Simulation summary

BEEF-vdW run on Pb4Sn4SeS5Te2 [No. 42] (remark: doubtful: the cell and its end members may not have kept one structure) finished: energy of mixing from Pb2Sn2S3Te and Pb2Sn2Se3Te in the Pmm2 structure = 5.559 meV/atom